## SiC (silicon carbide) (F4̄3m, no. 216), Nb on Si's site at the C core of the Lomer edge dislocation, Burgers vector 1/2⟨110⟩, line along ⟨110⟩, glide plane (001), core structure: 5/7 ring, one defect per 12.3 Å of line
dielectric-dependent r2SCAN hybrid on r2SCAN geometries results
remark: the same calculation in r2SCAN missed its lab check in Si; the crystal between the cell's cores is strongly sheared
binding energy to the dislocation (positive if they attract, charge +1): 1.37 eV